Computed values

We ran r2SCAN on NiSc2Y (Immm, No. 71) and found that its E_form is -0.17 eV atom⁻¹.

We ran r²SCAN+rVV10 on C13H16ClN3O2S (P-1) and found that its shortest C–S distance is 1.70 Å and its shortest C–Cl distance is 1.74 Å.